InPd3 (Pm-3m), (111)-oriented surface, film 6.8 angstroms in thickness; DFT (LDA); mean distance to the closest neighbouring atom 2.745 Å; height difference between the highest and lowest nuclei in the film 4.628 Å; closest atom–atom distance 2.736 Å
MoReS3Se (Pm), sheet, 1 layer; PBE+D3(BJ); mean distance to the closest neighbouring atom 2.410 Å; z_max − z_min of the atomic positions 3.324 Å; length of lattice vector a 3.125 Å; b-axis length 5.564 Å
Ga2TeSe (P3m1), sheet, 3 layers; PBE+D3(BJ); mean distance to the closest neighbouring atom 2.518 Å; z_max − z_min of the atomic positions 21.15 Å; average interlayer spacing 8.118 Å
GaInPAs (Cm), (010)-oriented surface, film 8.3 angstroms in thickness; DFT-PBE; mean distance to the closest neighbouring atom 2.446 Å; height difference between the highest and lowest nuclei in the film 6.852 Å; closest atom–atom distance 2.347 Å
HgZnSeTe (R3m), (11-20)-oriented surface, film 6.4 angstroms in thickness; DFT-r2SCAN; mean distance to the closest neighbouring atom 2.545 Å; height difference between the highest and lowest nuclei in the film 5.079 Å; closest atom–atom distance 2.426 Å
pilsenite (Bi4Te3), (11-20)-oriented surface, film 8.9 angstroms in thickness; DFT-PBEsol; mean distance to the closest neighbouring atom 2.961 Å; height difference between the highest and lowest nuclei in the film 6.467 Å; closest atom–atom distance 2.869 Å
AlVLi2O4 (Pmmn), (100)-oriented surface, film 4.0 angstroms in thickness; DFT-PBEsol; mean distance to the closest neighbouring atom 1.854 Å; height difference between the highest and lowest nuclei in the film 2.346 Å; closest atom–atom distance 1.794 Å
GaInNSb (P3m1), (11-20)-oriented surface, film 7.7 angstroms in thickness; DFT-PBEsol; mean distance to the closest neighbouring atom 2.133 Å; height difference between the highest and lowest nuclei in the film 7.319 Å; closest atom–atom distance 1.853 Å
LiBC5 (Amm2), (010)-oriented surface, film 7.6 angstroms in thickness; DFT-PBE; mean distance to the closest neighbouring atom 1.498 Å; height difference between the highest and lowest nuclei in the film 6.440 Å; closest atom–atom distance 1.253 Å
SnGeSSe (Pmc21), nanosheet, 1L nanosheet; rev-vdW-DF2; mean distance to the closest neighbouring atom 2.556 Å; z_max − z_min of the atomic positions 2.781 Å; length of lattice vector a 3.939 Å; b-axis length 4.474 Å
FeS (P4/nmm), nanosheet, 3L; PBE+D3(BJ) (remark: doubtful); mean distance to the closest neighbouring atom 2.160 Å; z_max − z_min of the atomic positions 12.30 Å; average interlayer spacing 4.925 Å
cubic CdSe (F-43m), (110)-oriented surface, film 13.2 angstroms in thickness; DFT-PBE; mean distance to the closest neighbouring atom 2.644 Å; height difference between the highest and lowest nuclei in the film 11.36 Å; closest atom–atom distance 2.619 Å
PdPtGe2 (Pmn21), (010)-oriented surface, film 5.7 angstroms in thickness; DFT-PBEsol; mean distance to the closest neighbouring atom 2.484 Å; height difference between the highest and lowest nuclei in the film 4.732 Å; closest atom–atom distance 2.473 Å
BPC2 (P2221), (110)-oriented surface, film 5.7 angstroms in thickness; DFT-PBEsol; mean distance to the closest neighbouring atom 1.595 Å; height difference between the highest and lowest nuclei in the film 4.936 Å; closest atom–atom distance 1.482 Å
Li2TaNbO6 (R-3), (11-20) surface, 7.7 Å film; DFT-r2SCAN; mean distance to the closest neighbouring atom 1.918 Å; height difference between the highest and lowest nuclei in the film 7.346 Å; closest atom–atom distance 1.765 Å
PtSSe (P3m1), nanosheet, 1L nanosheet; rev-vdW-DF2; mean distance to the closest neighbouring atom 2.449 Å; z_max − z_min of the atomic positions 2.583 Å; length of lattice vector a 3.627 Å
PtAu (P4/mmm), (110) surface, 8.0 Å film; DFT-PBE; mean distance to the closest neighbouring atom 2.808 Å; height difference between the highest and lowest nuclei in the film 6.211 Å; closest atom–atom distance 2.767 Å
Pd4Se (P-421c), (001)-oriented surface, film 11.3 angstroms in thickness; DFT-r2SCAN; mean distance to the closest neighbouring atom 2.457 Å; height difference between the highest and lowest nuclei in the film 9.852 Å; closest atom–atom distance 2.425 Å
MoTiN2 (P-6m2), (11-20)-oriented surface, film 4.3 angstroms in thickness; DFT (LDA); mean distance to the closest neighbouring atom 1.954 Å; height difference between the highest and lowest nuclei in the film 2.743 Å; closest atom–atom distance 1.916 Å
CoAg (P-6m2), (11-20) surface, 5.3 Å film; DFT (LDA); mean distance to the closest neighbouring atom 2.369 Å; height difference between the highest and lowest nuclei in the film 4.200 Å; closest atom–atom distance 2.164 Å
GaAs, (110)-oriented surface, film 12.2 angstroms in thickness; DFT-PBE; mean distance to the closest neighbouring atom 2.473 Å; height difference between the highest and lowest nuclei in the film 10.66 Å; closest atom–atom distance 2.457 Å
CuIr (P4/mmm), (110)-oriented surface, film 3.8 angstroms in thickness; DFT-PBEsol; mean distance to the closest neighbouring atom 2.513 Å; height difference between the highest and lowest nuclei in the film 1.940 Å; closest atom–atom distance 2.472 Å
monoclinic ZrO2, (010)-oriented surface, film 7.8 angstroms in thickness; DFT-PBEsol; mean distance to the closest neighbouring atom 2.016 Å; height difference between the highest and lowest nuclei in the film 6.805 Å; closest atom–atom distance 1.920 Å
PdCs2I2F4 (C2/m), (100)-oriented surface, film 4.4 angstroms in thickness; DFT-PBE; mean distance to the closest neighbouring atom 2.362 Å; height difference between the highest and lowest nuclei in the film 2.690 Å; closest atom–atom distance 1.979 Å